SrMnRhGe2, (100) film, about 8 Å thick, with Ti for the outermost Mn | HSE06 | total magnetic moment per atom 0.48 Bohr magnetons per atom
InGaAlAs3 [C2], Sb substituting for As (next to 1 Al, 1 Ga and 2 In), 1 in 18 | N12 | calculated largest gap near E_F 0.385 eV | calculated highest occupied to lowest unoccupied eigenvalue gap 0.385 eV
La2PdO2(100) surface [I4/mmm], 7.9 Å film | PBEsol | ionization energy 2.82 eV
Ga2Al3Sb5 [I-4m2], neutral Sb interstitial, 30-atom cell, from the pure elements | r²SCAN+D3(BJ)-ATM (remark: doubtful: it includes the strain energy of another functional's geometry) | ΔE_f 3.75 eV
Sn3AsTe2 [I4/mmm], (110) surface, 9.1 Å film | r2SCAN | mean nearest-neighbour distance 2.892 Å | slab thickness between the outermost nuclei 6.397 Å | separation of the closest pair of atoms 2.769 Å
In5As2Sb3(11-20) surface [R-3m], 6.1 Å film | MACE-MPA-0 (machine-learned potential) | E_surf 0.30 J/m^2
BaSr3Pd [Pm-3m] | HISS | electronic density of states near the Fermi level (within about 0.4 eV) 0.707 states/eV per atom | G_H 10.16 GPa | E_Hill 25.56 GPa | C11 31.82 GPa | C12 10.45 GPa | C44 9.83 GPa
GeSi11C2 [Cm], nitrogen at the carbon position (site 1 of 2), 1 in 6 | r2SCAN | lattice parameter along the a axis 15.77 Å | lattice parameter b 3.665 Å | lattice constant c 8.935 Å | avg. dopant–NN distance (4 neighbors) 2.112 Å | relative variation of the volume per atom 0.025 %
Y3Cu(110) surface [P4/mmm], 12.2 Å film | HSE06 | work function 2.85 eV
VIr3 [Pm-3m], Ag substituting for V, 1 in 8 | r2SCAN | lattice parameter along the a axis 3.821 Å | avg. dopant–NN distance (12 neighbors) 2.764 Å | relative variation of the volume per atom 0.892 %
AgCu2 [Cm] | SCAN+rVV10 | electronic density of states near the Fermi level (within about 0.4 eV) 0.287 states/eV per atom
PbSnSe2 [P-1], neutral missing lead atom (site 1 of 2), 24-atom cell, from the pure elements | LDA (remark: doubtful: it includes the strain energy of another functional's geometry) | ΔE_f 1.58 eV
Cu3AsSe4 [I-42m], Cd substituting for Cu (site 1 of 2), 6.67% Cd | HSE06 (remark: doubtful: the average over energy may be far from the value at the Fermi level itself, and can even change the other way) | electronic density of states near the Fermi level (within about 0.4 eV) 0.157 states/eV per atom
Co3NiGe8 [C2], neutral missing germanium atom (site 2 of 4), 36-atom cell | HSE06 | electronic density of states near the Fermi level (within about 0.4 eV) 0.288 states/eV per atom
CuCrO2 [Cmcm], neutral Cu vacancy, 32-atom cell | HSE06 | calculated largest gap near E_F 2.542 eV | calculated highest occupied to lowest unoccupied eigenvalue gap 0.000 eV | total magnetic moment per cell 1 μB | maximum site-projected spin moment 2.844 μB [measured: undoped CuCrO2 (R-3m): band gap 3.2 eV]
MgHgZn4Te6 [Cm], neutral Cu interstitial, 36-atom cell, from the pure elements | AM05 (remark: doubtful: it includes the strain energy of another functional's geometry) | ΔE_f 2.08 eV